{"compound": "adsorbate-free Ru (0001) facet", "system": "S atom (in C2H5S; bonded to C, and to 3 Ru of the surface) of the adsorbed product of the step EtSH → SEt* + H* (EtSH dissociates at a bond to H), θ = 0.99 nm⁻²", "method": "PBEsol ΔSCF on r²SCAN+rVV10 geometries", "remark": "not checked against measurements; the product may have lower forms", "core-level S 2p3/2 binding-energy shift (relative to S bonded to H and C in gaseous EtSH, after adding the adsorbate-free surface's work function) [eV]": -1.14}
{"compound": "clean Si-Co-Si trilayer-terminated CoSi2(111)", "system": "S atom (in FS; bonded to F, and to Si and Co of the surface) of reacted SF4 (split into FS (on Co and Si) and 3 × F (on Si)), θ = 0.91 nm⁻²", "method": "r²SCAN ΔSCF on r²SCAN+rVV10 geometries", "remark": "not checked against measurements; other products may be lower", "S 2p3/2 BE shift from S with 4 bonded F neighbors in SF4 vapor (WF of the adsorbate-free surface added) [eV]": -8.97, "initial-state S 2p3/2 binding energy shift (vs. S bound to 4 F in gaseous SF4, work function of the adsorbate-free surface added) [eV]": -4.32, "final-state (FS) term of the S 2p3/2 CLS (ref. S bound to 4 F in SF4 gas, adsorbate-free surface WF added) [eV]": -4.65}
{"compound": "Mo(110)-(2×1) with 0.5 ML of O in threefold hollow sites", "system": "S atom (in CH3O3S; bonded to 3 O and C) of reacted MeSO3H (split into CH3O3S (on Mo) and H (on O)), θ = 0.89 nm⁻²", "method": "RPBE ΔSCF on r²SCAN+rVV10 geometries", "remark": "not checked against measurements; other products may be lower", "core-level S 2p3/2 binding-energy shift (relative to S bonded to 3 O and C in gaseous MeSO3H, after adding the adsorbate-free surface's work function) [eV]": -1.23}
{"compound": "bare Ir(111)", "system": "S atom (bonded to H and C, and to Ir of the surface) of intact adsorbed EtSH, coverage 0.98 per nm²", "method": "PBEsol ΔSCF on r²SCAN+rVV10 geometries", "remark": "not checked against measurements", "core-level S 2p3/2 binding-energy shift (relative to S bonded to H and C in gaseous EtSH, after adding the adsorbate-free surface's work function) [eV]": -0.05}
{"compound": "β-Si3N4(0001) (6.0 NH2/nm², 6.0 NH/nm²)", "system": "S atom (bonded to N of the surface; accepting 2 H bonds from N) of adsorbed atomic S, θ = 0.67 nm⁻²", "method": "HSE06 ΔSCF on r²SCAN+rVV10 geometries", "remark": "not checked against measurements; at best metastable, as a reacted form is lower", "sulfur 2p3/2 core-electron binding energy shift (ΔCEBE) from S bonded to 2 H in gaseous H2S [eV]": -5.00}
{"compound": "dimerized Si(100) (2×1) with a monolayer of Cl, one on each dimer atom", "system": "S atom (in O2S; bonded to 2 O, and to Si of the surface) of reacted SO2 (inserted into a surface Si-Si bond), θ = 0.85 nm⁻²", "method": "HSE06 ΔSCF on r²SCAN+rVV10 geometries", "remark": "not checked against measurements; other products may be lower; less sure, as electrons probably drifted into a level that the hole pulls down", "sulfur 2p3/2 core-electron binding energy shift (ΔCEBE) from S bonded to 2 O in gaseous SO2 [eV]": -3.86}
{"compound": "bare NiAl(110)", "system": "S atom (bonded to 2 C, and to Ni of the surface) of intact adsorbed thiophene, coverage 1.08 per nm²", "method": "r²SCAN ΔSCF on r²SCAN+rVV10 geometries", "remark": "not checked against measurements", "core-level S 2p3/2 binding-energy shift (relative to S bonded to 2 C in gaseous thiophene, after adding the adsorbate-free surface's work function) [eV]": -1.90, "initial-state part of the S 2p3/2 shift (relative to S bonded to 2 C in gaseous thiophene, after adding the adsorbate-free surface's work function) [eV]": 1.13, "final-state (screening) part of the S 2p3/2 shift (relative to S bonded to 2 C in gaseous thiophene, after adding the adsorbate-free surface's work function) [eV]": -3.03}
{"compound": "bare amorphous Al2O3", "system": "S atom (in SH; bonded to H, and to Al of the surface) of reacted H2S (split into SH (on Al) and H (on O)), coverage 0.90 per nm²", "method": "HSE06 ΔSCF on r²SCAN+rVV10 geometries", "remark": "not checked against measurements; one small patch, and a learned potential made the glass; other products may be lower", "sulfur 2p3/2 core-electron binding energy shift (ΔCEBE) from S bonded to 2 H in gaseous H2S [eV]": -2.53}
{"compound": "bare Rh(111)", "system": "S atom (in F3S; bonded to 3 F, and to Rh of the surface) of reacted SF6 (split into F3S (on Rh) and 3 × F (on Rh)), coverage 1.01 per nm²", "method": "r²SCAN ΔSCF on r²SCAN+rVV10 geometries", "remark": "not checked against measurements; other products may be lower", "S 2p3/2 BE shift from S with 6 bonded F neighbors in SF6 vapor (WF of the adsorbate-free surface added) [eV]": -7.33, "initial-state S 2p3/2 binding energy shift (vs. S bound to 6 F in gaseous SF6, work function of the adsorbate-free surface added) [eV]": -3.27, "final-state (FS) term of the S 2p3/2 CLS (ref. S bound to 6 F in SF6 gas, adsorbate-free surface WF added) [eV]": -4.06}
{"compound": "α-cristobalite SiO2(101) with 4.9 single silanols per nm²", "system": "S atom (in Cl2HMoOS; bonded to H and Mo; accepting an H bond from O) of the adsorbed product of the step O-MoOCl3* + H2S → O-MoOCl2(SH)* + HCl (earlier: MoOCl4 binds at O-H and loses Cl as HCl), coverage 0.61 per nm²", "method": "r²SCAN ΔSCF on r²SCAN+rVV10 geometries", "remark": "not checked against measurements; the product may have lower forms", "sulfur 2p3/2 core-electron binding energy shift (ΔCEBE) from S bonded to 2 H in gaseous H2S [eV]": -1.82, "initial-state contribution to the sulfur 2p3/2 chemical shift from sulfur with 2 bonded hydrogen neighbours in H2S vapour [eV]": 0.45, "screening contribution to the S 2p3/2 binding energy shift with respect to S bound to 2 H atoms in gaseous H2S [eV]": -2.27}
{"compound": "hydroxylated m-ZrO2(-111) at a bridging OH coverage of 4.5 nm⁻²", "system": "S atom (in C2H5S; bonded to C, and to 2 Zr of the surface) of the adsorbed product of the step OH* + EtSH → SEt* + H2O, θ = 0.75 nm⁻²", "method": "r²SCAN ΔSCF on r²SCAN+rVV10 geometries", "remark": "not checked against measurements; the product may have lower forms", "S 2p3/2 CLS (ref. S bonded to H and C in EtSH gas) [eV]": -3.16, "initial-state part of the S 2p3/2 shift (relative to S bonded to H and C in gaseous EtSH) [eV]": -0.80, "final-state (screening) part of the S 2p3/2 shift (relative to S bonded to H and C in gaseous EtSH) [eV]": -2.36}
{"compound": "aminated (001)-oriented monoclinic HfO2 with surface densities of 3.8 nm⁻² for bridging NH2 and 3.8 nm⁻² for bridging OH", "system": "S atom (bonded to H and C, and to Hf of the surface; accepting an H bond from N) of intact adsorbed EtSH, θ = 0.95 nm⁻²", "method": "HSE06 ΔSCF on r²SCAN+rVV10 geometries", "remark": "not checked against measurements; the surface is metastable, as it has a lower form", "S 2p3/2 CLS (ref. S bonded to H and C in EtSH gas) [eV]": -0.56}
{"compound": "hydroxylated anatase TiO2 (001) facet with 4.7 singly coordinated OH groups per nm²", "system": "S atom (in C2H5S; bonded to C, and to Ti of the surface; accepting an H bond from O) of the adsorbed product of the step OH* + EtSH → SEt* + H2O, θ = 0.78 nm⁻²", "method": "HSE06 ΔSCF on r²SCAN+rVV10 geometries", "remark": "not checked against measurements; the real surface's full reconstruction is left out; the product may have lower forms", "S 2p3/2 CLS (ref. S bonded to H and C in EtSH gas) [eV]": -2.07}
{"compound": "Si0.5Ge0.5(100)-(2×1), with one H on each dimer atom", "system": "S atom (in ClOS; bonded to O and Cl) of reacted SOCl2 (split into ClOS (on Si) and Cl (on Ge)), coverage 0.82 per nm²", "method": "r²SCAN ΔSCF on r²SCAN+rVV10 geometries", "remark": "not checked against measurements; one random arrangement of the alloy; other products may be lower; less sure, as electrons probably drifted into a level that the hole pulls down", "S 2p3/2 core-electron binding energy shift (ΔCEBE) from S attached to O and 2 Cl in gaseous SOCl2 [eV]": -5.19, "final-state (screening) part of the S 2p3/2 shift (relative to S bonded to O and 2 Cl in gaseous SOCl2) [eV]": -2.18}
{"compound": "adsorbate-free W (110) facet", "system": "S atom (bonded to 2 C, and to W of the surface) of intact adsorbed thiophene, θ = 0.88 nm⁻²", "method": "PBEsol ΔSCF on r²SCAN+rVV10 geometries", "remark": "not checked against measurements; at best metastable, as a reacted form is lower", "core-level S 2p3/2 binding-energy shift (relative to S bonded to 2 C in gaseous thiophene, after adding the adsorbate-free surface's work function) [eV]": -1.64}